Simulation summary

YCu4P2 [P4_2/mnm, #136] / r2SCAN / bulk modulus B0 132 GPa
CdGaSbTe [R3m, #160] / the study of doping limits (r²SCAN+rVV10, against HSE06's band edges) / E_CBM − E_pin for n-type doping -0.37 eV / p-type dopability limit above the valence band edge -0.05 eV
Fe7Ga [I4/mmm, #139] / r2SCAN / calculated density 8.07 g/cm³ / formation energy ΔEcp relative to the most competing phases 3 meV atom⁻¹ / cohesive energy of the solid 4.50 eV per atom / density of states at the Fermi energy 0.52 per eV per atom
TlPbCl3 [Pnma, #62], ion: Cl, by: vacancy, directions: 3 / r²SCAN+rVV10 (on a learned potential's structures, which DFT didn't relax again where its forces were small, with any size correction from that potential's own relaxations) / migration barrier Em for 3D Cl diffusion by the vacancy mechanism 0.17 eV
Cu16Zn7GeSi8Te16S16 [P2, #3] / r²SCANh / volume per atom 22.1 Å^3/atom
BaMgCdTe3 [Cmcm] / r2SCAN / volume per atom 32.9 Å^3/atom
CuP15 [P2_1/m, #11] / r2SCAN / calculated density 2.38 g/cm³ / cohesive energy of the solid 3.44 eV per atom
ZnSiN2 [P-4m2, #115] / r2SCAN / shear modulus 126 GPa / Young's modulus of elasticity 318 GPa
Sr3As4 [Fdd2, #43] / r2SCAN / r2SCAN-calculated ε_inf 9.70
Ni2Ga2Al [P-3m1, #164] / PBEsol / ΔEf -0.52 eV per atom
SrHf8C2N8 [P2/c, #13] / r2SCAN / calculated density 10.73 g/cm³ / formation energy ΔEcp relative to the most competing phases 1 meV atom⁻¹ / cohesive energy of the solid 7.35 eV per atom / density of states at the Fermi energy 0.09 per eV per atom
NaLiAc2O2Te2 [P4/nmm, #129] / r²SCAN+rVV10 / ΔEf -2.49 eV per atom
Rb2O2 [Immm, #71] / HSE06 / computed band-gap energy 3.40 eV
PdHf11O24 [P1, #1] / HSE06 / computed band-gap energy 3.27 eV
Rb2LiAlAs2 [Cmce, #64] / HSE06+D3 / volume per atom 24.4 Å^3/atom
CoSbS [P213] / r2SCAN / bulk modulus B0 119 GPa
(11-1) Na2MgSnSi4O12 surface [P2/c, #13] / r2SCAN / IP 5.89 eV
Mg3CdO4 [I4/mmm, #139] / HSE06 / computed minimum direct energy gap 4.73 eV / computed electronic band gap Eg with SOC included 2.80 eV
NiWO4 [P2/c], (010) surface / the study of adsorption in HSE06 (starting from r²SCAN's structures) / HSE06 adsorption energy of H2O -0.80 eV / HSE06 adsorption energy of NH3 -0.99 eV / E_ads(H2O) − E_ads(NH3) (HSE06) 0.18 eV
delafossite AgScO2 [R-3m, #166] / r2SCAN / volume per atom 13.8 Å^3/atom
SrCa2SnTe4 [Pmm2, #25] / r2SCAN / volume per atom 34.1 Å^3/atom
Y6Zr21C26 [Fm-3m, #225] / PBEsol / calculated density 6.41 g/cm³ / formation energy ΔEcp relative to the most competing phases 60 meV atom⁻¹ / density of states at the Fermi energy 0.24 per eV per atom
(001) Pb3Cd2S3F4 surface [C2, #5] / r2SCAN / surface energy per unit area 0.40 J m⁻²
CsTh2As2P [P-3m1, #164] / r2SCAN / net spin moment 0.00 μ_B/atom
Na16Li4H2(CH3)(CN2)8(NH2) [P1, #1] / r²SCAN+rVV10 / bulk modulus B0 36 GPa
La2TiN3 [Immm, #71] / r2SCAN / calculated density 6.43 g/cm³ / formation energy ΔEcp relative to the most competing phases 115 meV atom⁻¹ / cohesive energy of the solid 6.04 eV per atom
alpha-Sr2VO4 [I4/mmm], (001) surface / r2SCAN (remark: on (001), O next to Sr, H to O and Sr) / dissociation barrier of adsorbed H2O (r2SCAN) 0.05 eV / r2SCAN saddle-point energy for H2O dissociation -0.78 eV
MoGeSi [I4mm] / r2SCAN / shear modulus 173 GPa / Young's modulus of elasticity 401 GPa
KAsF6 [R-3, #148] / HSE06 / computed minimum direct energy gap 8.15 eV
MnGa4 [Im-3m, #229] / r2SCAN / volume per atom 17.3 Å^3/atom
Co2OsGe2As4 [P21/c], (011) surface, no spin / r2SCAN / surface energy per unit area 1.30 J m⁻²
Sc4CuAl7 [R-3m, #166] / r2SCAN / ΔEf -0.53 eV per atom